Calculated properties

rhombohedral Pd3Ge4(11-20) (R-3m), 3.9 Å film
functional: HSE06
remark: doubtful: it includes the strain energy of another functional's geometry
surface energy: 0.89 J m-2

3R-CuAlO2, Be atom occupying an Al lattice site, 1 in 7
functional: LDA
net spin magnetization integrated over the cell: 0.998 μ_B
maximum local spin moment: 0.119 μ_B

CsHgBrI2 (P21/m), (010) surface, 6.7 Å film
functional: PET-OMAD-S (machine-learned potential)
surface energy: 0.04 J m-2

orthorhombic TlP5 (Pmc2_1), Se atom occupying a P lattice site (site 4 of 8), 1 in 20
functional: HSE06
substitutional energy: 0.37 eV